GFN1-xTB (tight binding) run on ordered Si0.5Ge0.5 in R-3m finished: B_0 = 76 GPa
PBE+D3(BJ) run on SnSSe in P3m1 finished: B_0 = 35 GPa